An O atom (bonded to 1 In, 1 Ga and 2 Zn; 2.92 Å from the defect) at an O vacancy holding one H (charge +1; as H on metal; the missing O was bonded to 1 Ga and 2 Zn; nearest metals Ga at 1.7 Å, Zn at 1.9 Å, Zn at 2.9 Å, Ga at 3.4 Å and Zn at 3.4 Å) in amorphous phase of In-Ga-Zn-O with 1:1:4 cation stoichiometry was studied in LAK on r2SCAN geometries (remark: such values missed their lab check; a learned potential made the glass), where its ¹⁷O C_Q equals 3.48 MHz. the dissociative attachment process e + PCl2(SH) → Cl + PCl(SH)⁻ in the gas phase was studied in r2SCAN-D4//ωB97X-D3(BJ) (remark: not checked against measurements), where its thermochemical reaction threshold ΔE(0 K) equals 1.57 eV. Within harmonic transition-state theory on r2SCAN+rVV10//rev-vdW-DF2, the reaction Rh(acac)(CO)2* → Rh(acac)(CO)* + CO* on Rh(111) precovered with 1.3 acac per nm² (1.57 nm² cell, acac: acetylacetonate) (remark: the same calculation in rev-vdW-DF2 missed its lab check on clean surfaces' barriers; the slab's lower magnetic state isn't used; may be too fast, as any rise to the separated fragments isn't counted) is found to have a 200 °C forward rate constant, log10(k/s⁻¹) of 8.0, a 300 °C forward rate constant, log10(k/s⁻¹) of 9.0, a 400 °C forward rate constant, log10(k/s⁻¹) of 9.7 and a log₁₀ of the reaction probability per gas-surface collision at 300 °C, without blocking by the layer of 0.0. a Pca2_1 Hf0.5Zr0.5O2 (011) slab in vacuum (8 cation layers) (polar axis c, Hf and Zr in alternate planes, with 1 H2O taken up on each face per 37 Å² cell) was studied in r2SCAN+rVV10 (remark: not checked against measurements; it may have no barrier to the lower form; only metastable), where its distance between cation planes 1 and 2, counting from the positively polarised side equals 1.447 Å, its distance between cation planes 2 and 3, counting from the positively polarised side equals 1.991 Å, its distance between cation planes 3 and 4, counting from the positively polarised side equals 1.708 Å, its distance between cation planes 4 and 5, counting from the positively polarised side equals 1.904 Å, its distance between cation planes 5 and 6, counting from the positively polarised side equals 1.673 Å and its distance between cation planes 6 and 7, counting from the positively polarised side equals 1.934 Å. An In atom (neighbours O at 2.11, 2.14, 2.14, 2.17 and 2.27 Å; H at 2.18 Å; nearest metal Zn at 3.03 Å; 2.18 Å from the defect) at interstitial H (charge 0; as H on metal; nearest metals Zn at 1.7 Å, In at 2.2 Å, Zn at 2.3 Å, Zn at 2.7 Å and In at 3.2 Å) in a-InZnO (In:Zn = 1:2) was studied in r²SCAN (remark: a learned potential made the glass; the structure isn't a minimum in HSE06; this form is never the stable one in HSE06), where its s contribution to the local spin moment in the PAW sphere equals -0.006 electrons, its p contribution to the atom's net spin in its projector augmented-wave (PAW) sphere equals -0.005 electrons and its d-projected spin population within the atomic PAW sphere equals 0.006 electrons. the Br + Rb system (two neutral atoms in free space) (lowest electronic state found, relative to the separate atoms) was studied in scalar-relativistic ωB97M-V (remark: not checked against measurements), where its interaction energy at a separation of 0.7 Å equals 652.0 eV, its interaction energy at a separation of 0.8 Å equals 403.2 eV, its interaction energy at a separation of 0.9 Å equals 263.8 eV, its interaction energy at a separation of 1 Å equals 178.0 eV, its interaction energy at a separation of 1.1 Å equals 121.7 eV and its interaction energy at a separation of 1.2 Å equals 83.44 eV. PH3/Si(100)-(2×1)-Cl (one Cl bonded to each dimer atom) (coverage 0.85 per nm², intact) was studied in HSE06-D3//r2SCAN+rVV10 (remark: not checked against measurements), where its E_ad (negative values indicate attraction to the surface) equals -0.18 eV. SiCl2I2(a) → SiClI2(a) + Cl(a) on the Si-terminated (110) face of Mo3Si was studied in harmonic transition-state theory on optB88-vdW//rev-vdW-DF2 (remark: the same calculation in rev-vdW-DF2 missed its lab check on barriers; the barrier may be too low, as DFT didn't follow the whole path), where its 200 °C forward rate constant, log10(k/s⁻¹) equals 8.5, its 300 °C forward rate constant, log10(k/s⁻¹) equals 9.2, its 400 °C forward rate constant, log10(k/s⁻¹) equals 9.7, its log10 of the reverse rate constant in s⁻¹ at 300 °C, per site at unit coverages equals 5.6 and its log10 of the reactive uptake coefficient per gas-surface collision at T = 300 °C equals 0.0.